Task: estimate the DFT (PBE) result for a baddeleyite TiO2(001) slab (film 12.3 angstroms in thickness).
Answer: electron affinity (EA) 4.93 eV
Experimentally, TiO2 (rutile, P42/mnm) has an electron affinity of 4 eV (single crystal, vacuum-reduced n-type, derived using Au work function 4.9 eV, Au Schottky barrier height).

Q: What does DFT (PBE) give for a diamond-cubic Ge(001) slab (5.7 Å slab, dangling bonds saturated with H)?
A: The electron affinity (EA) is 3.28 eV.

Task: estimate the hybrid DFT (HSE06) result for a sheet of Pt6TeSe10S (remark: doubtful).
Answer: electron affinity (EA) 4.08 eV

Q: What does DFT (r2SCAN) give for a monoclinic Y2O3(100) slab (film 18.2 angstroms in thickness)?
A: The electron affinity (EA) is 1.25 eV.
When Y2O3 (Ia-3) is measured, the electron affinity is 1.84 eV.

Q: What does DFT (LDA) give for a 2D slab of WMoSSe3 (Pmn21) (1-layer) (remark: doubtful)?
A: The electron affinity (EA) is 3.91 eV.

Task: estimate the DFT (LDA) result for the (11-20) surface of InGaPAs (R3m) (6.1 Å film).
Answer: electron affinity (EA) 5.04 eV

Q: What does HSE06@PBE give for a film, in (110) orientation, of LiCl (t ≈ 7 Å, outermost Li atoms replaced with Ag)?
A: The electron affinity (EA) is 3.65 eV.

Task: estimate the hybrid DFT (HSE06) result for the (100) surface of TiSiO4 (Cmmm) (12.6 Å film).
Answer: electron affinity (EA) 5.85 eV

Task: estimate the DFT (PBEsol) result for a 2D slab of Sn3S2Se4 (Cm) (1-layer) (remark: doubtful).
Answer: electron affinity (EA) 5.19 eV

Task: estimate the DFT (PBEsol) result for the (11-20) surface of Zn4SSe2Te (P3m1) (4.1 Å film).
Answer: electron affinity (EA) 3.00 eV

Task: estimate the WC result for a 2D slab of ZrSn2Se3S3 (remark: doubtful).
Answer: electron affinity (EA) 5.73 eV

Q: What does HSE06@PBE give for a PbCdSSe(10-10) slab (P63mc) (film 10.7 angstroms in thickness)?
A: The electron affinity (EA) is 3.62 eV.

Q: What does PBE+D3(BJ) give for a 2D slab of alpha-SnO (2-layer stack)?
A: The electron affinity (EA) is 3.49 eV.
In experiments on SnO (P4/nmm), the electron affinity is 3.8 eV (printed film about 4 nm thick, UPS).

Q: What does SCAN give for a 2D slab of 1T-SnSSe (2-layer stack) (remark: doubtful)?
A: The electron affinity (EA) is 5.62 eV.

Q: What does DFT (PBE) give for an InI(001) slab (Cmcm) (film 7.0 angstroms in thickness)?
A: The electron affinity (EA) is 3.35 eV.

Task: estimate the DFT (PBE) result for a 2D slab of Al2TeSe (remark: doubtful).
Answer: electron affinity (EA) 3.80 eV

Task: estimate the vdW-DF result for a 2D slab of BiSbTe3 (R3m) (2-layer stack) (remark: doubtful).
Answer: electron affinity (EA) 4.29 eV

Q: What does PBE0@PBE give for the (101) surface of NaInTe2 (I4/mcm) (10.8 Å film)?
A: The electron affinity (EA) is 3.51 eV.

Q: What does WC give for a diamond cubic Si(001) slab (10.9 Å slab, dangling bonds saturated with H)?
A: The electron affinity (EA) is 3.88 eV.

Task: estimate the DFT (PBE) result for a HgCdSe2(11-20) slab (P3m1) (film 8.8 angstroms in thickness).
Answer: electron affinity (EA) 4.59 eV

Task: estimate the DFT (PBEsol) result for a CsRbSiBrI5(010) slab (Imm2) (film 7.9 angstroms in thickness).
Answer: electron affinity (EA) 4.97 eV

Q: What does DFT (r2SCAN) give for a NaBiF4(11-20) slab (R-3m) (film 4.0 angstroms in thickness)?
A: The electron affinity (EA) is 2.04 eV.

Task: estimate the DFT (PBE) result for a theta-Al2O3(100) slab (film 17.4 angstroms in thickness).
Answer: electron affinity (EA) 2.57 eV
In experiments on Al2O3 (phase not stated), the electron affinity is 1 eV.

Task: estimate the rVV10 result for a sheet of SnBiSbTe4 (R3m) (2 layers) (remark: doubtful).
Answer: electron affinity (EA) 4.64 eV

Task: estimate the hybrid DFT (HSE06) result for a sheet of PtS2 (P-3m1) (2 layers).
Answer: electron affinity (EA) 4.59 eV

Task: estimate the DFT (r2SCAN) result for a CsCl-type CsI(110) slab (film 6.6 angstroms in thickness).
Answer: electron affinity (EA) 1.11 eV
Experiment gives CsI (Pm-3m) an electron affinity of 0.1 eV.

Task: estimate the DFT (PBE) result for an YGaO3(001) slab (C2/m) (film 12.0 angstroms in thickness).
Answer: electron affinity (EA) 4.61 eV

Task: estimate the WC result for a MgCdZn3S5(11-20) slab (R3m) (film 7.7 angstroms in thickness).
Answer: electron affinity (EA) 3.36 eV

Q: What does DFT (PBE) give for the (010) surface of Al5P2As3 (Cm) (7.9 Å film)?
A: The electron affinity (EA) is 4.22 eV.

Q: What does hybrid DFT (HSE06) give for the (11-20) surface of AlBAs2 (R3m) (9.3 Å film)?
A: The electron affinity (EA) is 4.30 eV.

Task: estimate the HSE06@PBE result for a wurtzite MgTe(10-10) slab (film 12.0 angstroms in thickness).
Answer: electron affinity (EA) 3.12 eV

Q: What does DFT (PBEsol) give for a HfSi2C3(110) slab (Cmc21) (film 5.0 angstroms in thickness)?
A: The electron affinity (EA) is 2.69 eV.